Simulation summary

r2SCAN gives the (110) surface of α-NbO2 in I41/a (ending in O over O and Nb) a mean surface excess energy per unit area of 1.18 J m⁻² and an average tensile surface stress (τ_11 + τ_22)/2 of -0.1 N/m. r2SCAN predicts that the (100) surface of Sc2Rh5GaB2 in P4/mbm (ending in Sc over Rh and, on the other side, ending in B over Rh) has a mean surface excess energy per unit area of 2.38 J m⁻² and an average tensile surface stress (τ_11 + τ_22)/2 of 1.7 N/m.